First-principles data

We ran vdW-DF3-opt2 on ZrTa3Al2C2 (zirconium tantalum aluminum carbide) (No. 156) (remark: doubtful: it includes the strain energy of another functional's geometry) and found that its formation energy per atom is -0.6 eV atom⁻¹.
We ran AM05 on Ag2InYBa2S2Se4 (No. 12) (remark: doubtful: it includes the strain energy of another functional's geometry) and found that its formation energy per atom is -1.2 eV atom⁻¹.
We ran DFT (r2SCAN) on the (100) surface of Hf2CoGe2 (P4/mbm) (6.2 Å film) and found that its E_surf is 1.8 J/m².
We ran DFT (r2SCAN) on H4Mn2P2SO9 (No. 1) (dopants close together) (remark: not the ground state; doubtful: it includes the strain energy of another functional's geometry) and found that its defect pairing energy (negative when pairing is favourable) is 0.127 eV.
We ran DFT (PBEsol) on the (100) surface of Sc8Hf2Zr (P-1) (15.8 Å film) and found that its E_surf is 1.3 J/m².
We ran DFT (r2SCAN) on the Co-Ni-Cu-Al compound CoNiCuAl (No. 216) and found that its a is 5.628 Å.
We ran SevenNet-l3i5+D3(BJ) (machine-learned potential) on MgAl2SnAs4 (magnesium aluminum tin arsenide) (No. 121) and found that its bulk modulus K is 62 GPa.
When a (010)-oriented MnOF2 surface (No. 14) (slab thickness = 4.9 Å) is calculated with hybrid DFT (HSE06), the computed bandgap is 2.0 eV.
We ran MGGAC on a (100)-oriented Li3BrI2 surface (No. 44) (slab thickness = 10.9 Å) and found that its electron affinity (EA) is 1.5 eV.
When the (100) face of Na3GaI4 (sodium gallium iodide) (No. 139) (slab thickness = 9.6 Å) is calculated with DFT (PBEsol), the ionization potential is 4.8 eV.
We ran DFT (PBEsol) on the Sc-Cu-Ga compound Sc2CuGa2 (No. 12) and found that its bulk modulus K is 96 GPa.
We ran hybrid DFT (HSE06) on the (11-20) surface of PbMn2O6 (P-31m) (9.8 Å film) (remark: not the ground state) and found that its work function Φ is 7.0 eV.